## rhombohedral CuCoO3 in R-3, No. 148, point defect Co_{Cu}^{0}, supercell size: 40 atoms, reference: pure elements
DFT (PBEsol) results
remark: doubtful: the cells may be in different spin or electronic states, so their differences needn't come from the stated change
E_f: -1.24 eV

## trigonal W4Ta2CN5 in P3m1, No. 156, point defect Va_{W}^{0} (site 1 of 4), supercell size: 48 atoms, reference: pure elements
HSE06 hybrid DFT results
remark: doubtful: it includes the strain energy of another functional's geometry
E_f: 1.03 eV

## orthorhombic Ga6Fe6Hf in Immm, No. 71, point defect Hf_{Ga}^{0} (site 1 of 3), supercell size: 26 atoms, reference: pure elements
HSE06 hybrid DFT results
remark: doubtful: it includes the strain energy of another functional's geometry
E_f: -0.01 eV

## monoclinic Au7Pd5Ba in C2, No. 5, point defect Va_{Au}^{0} (next to 8 Au, 1 Ba and 5 Pd), supercell size: 26 atoms, reference: pure elements
PET-OMat-S (machine-learned potential) results
E_f: 0.74 eV

## Sr4BiTe3 in Pm-3m, neutral Te-on-Sr antisite (next to 2 Bi and 4 Te), 32-atom cell, from the pure elements
r2SCAN+SOC results
E_f: 4.36 eV

## hexagonal Ni2Pt3Y in P6/mmm, No. 191, point defect Va_{Ni}^{0}, supercell size: 36 atoms, reference: pure elements
DFT (PBEsol) results
E_f: 0.98 eV

## Rh2CoAl3 in P4/mmm, neutral Al vacancy (14-fold site), 24-atom cell, from the pure elements
DFT (PBEsol) results
E_f: 3.14 eV

## hexagonal Ga2CaBaSi2 in P63/mmc, No. 194, point defect Si_{Ga}^{0}, supercell size: 36 atoms, reference: pure elements
r2SCAN meta-GGA results
E_f: 0.43 eV